{"compound": "AgTlS₂", "space_group": "I4̄2d, tetragonal", "method": "LDA", "V/N [Å3/atom]": 24.0}
{"compound": "GeSi₄C₄Sn", "space_group": "Cm, monoclinic", "method": "PBEsol", "N(E) within ~0.4 eV of E_F [states/eV per atom]": 0.106}